Calculated properties

At the PBEsol level, calcite-type cadmium carbonate shows an orientationally averaged effective hole mass (harmonic average) of 1.641 mₑ.

At the PBE level, a sheet of PbSb2Te4 shows an orientationally averaged effective hole mass (harmonic average) of 0.260 mₑ.

According to PBEsol, Ga1 Li1 S1 Se1 (No. 31) has an orientationally averaged effective hole mass (harmonic average) of 0.783 mₑ.

According to r2SCAN+D3(BJ)-ATM, Ge1 O4 Sn1 (No. 7) (remark: doubtful) has an orientationally averaged effective hole mass (harmonic average) of 3.576 mₑ.

According to vdW-DF-C09, LaAlTa₂O₈ (lanthanum aluminum tantalum oxide) (No. 8) (remark: doubtful) has an orientationally averaged effective hole mass (harmonic average) of 4.572 mₑ.

At the PBE level, Ge1 La1 O8 Si1 Ta1 (No. 119) shows an orientationally averaged effective hole mass (harmonic average) of 1.307 mₑ.

According to PBE, YScCl₆ (yttrium scandium chloride) (No. 146) has an orientationally averaged effective hole mass (harmonic average) of 1.442 mₑ.

According to r2SCAN+D4, Br1 I2 Na3 (No. 187) has an orientationally averaged effective hole mass (harmonic average) of 0.883 mₑ.

According to optB88-vdW, an isolated sheet of orthorhombic germanium monosulfide (No. 62) (4 layers) (remark: doubtful) has an orientationally averaged effective hole mass (harmonic average) of 2.441 mₑ.

According to revTPSS, a sheet of As4Se3S3 has an orientationally averaged effective hole mass (harmonic average) of 0.513 mₑ.

At the r2SCAN level, Br3 Cl1 Ti1 (No. 5) shows an orientationally averaged effective hole mass (harmonic average) of 1.089 mₑ.

At the PBEsol level, In₂GaAl₉N₁₂ (indium gallium aluminum nitride) (No. 157) shows an orientationally averaged effective hole mass (harmonic average) of 0.680 mₑ and a ΔE_mix vs. P3m1 GaAl₃N₄ and P3m1 InAl₃N₄ of -3.216 meV per atom.

At the RPBE level, hafnium silicate (No. 65) shows an orientationally averaged effective hole mass (harmonic average) of 1.748 mₑ.

According to r2SCAN, an isolated sheet of Hf1 Pt1 S2 Se2 (No. 6) (1 layer) has an orientationally averaged effective hole mass (harmonic average) of 0.350 mₑ.

According to PBE+D3(BJ), an isolated sheet of germanium phosphide (No. 12) (2 layers) (remark: doubtful: the k-mesh, or the interpolation on it, may be too coarse) has an orientationally averaged effective hole mass (harmonic average) of 0.255 mₑ.

According to revPBE, Al3 As1 Ga2 P4 (No. 8) has an orientationally averaged effective hole mass (harmonic average) of 0.280 mₑ.